## OH-terminated amorphous SiO<sub>2</sub> (4.1 OH nm⁻²), I atom (in I2Si; bonded to Si; one of 2 alike) of the adsorbed product of the step O-H* + O-SiI3* → (O)2SiI2* + HI (earlier: SiI4 binds at O-H and loses I as HI), at a coverage of 0.69/nm²
r2SCAN+rVV10 results
remark: one small patch, and a learned potential made the glass; the surface is metastable, as it has a lower form; the product may have lower forms
d(I–Si): 2.43 Å
height relative to the topmost heavy atom of the surface before adsorption: 2.2 Å